Simulation summary

Fd-3m TiW(100) [bcc (100)] on I41/amd HfSiO4(110), fit 2 | r2SCAN+rVV10 (remark: this method failed a lab check: work of separation) | work of separation (WoS) 1.60 J/m2
Ir(001) on a SnO2(101) substrate | r2SCAN+rVV10 (remark: this method failed a lab check: a work of adhesion's change between two substrates) | interfacial cleavage energy 2.90 J/m2 | adhesion work (no more than twice the surface energy of the metal) 2.90 J/m2 | equilibrium contact angle 101 deg
film of Bi4Se3(0001) [R-3m] on Ni3Si(111) [Pm-3m] | r2SCAN+rVV10 | work of separation (WoS) 1.35 J/m2 | shortest film–substrate distance 2.61 angstrom | work function difference (Bi4Se3 minus Ni3Si) -0.811 eV
film of FePt(101) [P4/mmm] on Ta2C(0001) [P-3m1] | r2SCAN+rVV10 | work of separation (WoS) 5.11 J/m2 | shortest film–substrate distance 2.55 angstrom | work function difference (FePt minus Ta2C) -0.196 eV
film of KHoS2(10-11) [R-3m] on CuGaS2(110) [I-42d] | r2SCAN+rVV10 | work of separation (WoS) 0.384 J/m2 | shortest film–substrate distance 2.28 angstrom | interface dipole (ID) -1.39 eV
NbPd3(112) [I4/mmm]/KO(111) [Cmce] contact | r2SCAN+rVV10 with HSE06 band edges (remark: this method failed a lab check: a barrier's change between two metals on one substrate) | electron Schottky barrier 3.31 eV | hole Schottky barrier 0.932 eV
film of CaAgP(10-10) [P-62m] on CaZn2P2(0001) [P-3m1] | r2SCAN+rVV10 | work of separation (WoS) 1.54 J/m2 | shortest film–substrate distance 2.37 angstrom
CaSnO3(01-12) [R-3]/InN(10-10) [P63mc] stack, coincidence cell 2 | r2SCAN+rVV10 with HSE06 band edges | valence band offset ΔE_v (positive if lower in InN) -1.51 eV | conduction band offset ΔE_c (positive if lower in InN) 2.61 eV